DFT results

Compound, Method, Formation energy [eV/atom]
2H-BaNiO3, r2SCAN+rVV10, -2.03